Computed values

Al8GaInP8Sb2 (C2) by HSE06 (remark: doubtful: it includes the strain energy of another functional's geometry) => InAl4P4Sb–GaAl4P4Sb mixing energy (Imm2 endmembers as reference) 0.986 meV/atom